Calculated properties

Formula & Symmetry & System & Method & Remark & Surface energy σ [J/m2] \\
\hline
(100) Sn$_6$Au$_3$NiPd$_2$ surface & C2/m & t$_{film}$ = 10.8 Å & WC & doubtful: it includes the strain energy of another functional's geometry & 1.00 \\
(010) Ag$_4$SiSe$_4$ surface & Cm & t$_{film}$ = 17.6 Å & DFT (PBEsol) & - & 0.22 \\
(100) Cu$_4$Ni$_3$ surface & C2/m & t$_{film}$ = 8.2 Å & MEAM (force field) & - & 1.47 \\
Mg8Bi & I4/mmm & (001) surface, 8.9 Å film & PET-OMat-S (machine-learned potential) & - & 0.59 \\
Al5P4Sb & I-4 & (100) surface, 4.4 Å film & SevenNet-0 (machine-learned potential) & - & 0.93 \\
(010) Mo$_2$La$_2$C$_3$ surface & C2/m & t$_{film}$ = 3.4 Å & PET-MAD-S 1.6 (machine-learned potential) & - & 1.57 \\
RbWCl6 & R-3m & (11-20) surface, 4.7 Å film & hybrid DFT (HSE06) & doubtful: it includes the strain energy of another functional's geometry & 0.02 \\
BaNiGe2 & R-3m & (11-20) surface, 6.1 Å film & hybrid DFT (HSE06) & doubtful: it includes the strain energy of another functional's geometry & 0.70 \\
(11-20) AcNaTe$_2$ surface & R-3m & t$_{film}$ = 9.4 Å & r²SCAN-L & doubtful: it includes the strain energy of another functional's geometry & 0.57 \\
(101) ZnBa$_2$ surface & I4/mcm & t$_{film}$ = 13.7 Å & SevenNet-l3i5 (machine-learned potential) & - & 0.19 \\
TiTa8 & I4/mmm & (100) surface, 9.8 Å film & PET-OMat-S (machine-learned potential) & - & 2.44 \\
(100) YBa$_2$O$_3$F surface & P4/nmm & t$_{film}$ = 8.7 Å & hybrid DFT (HSE06) & - & 0.60 \\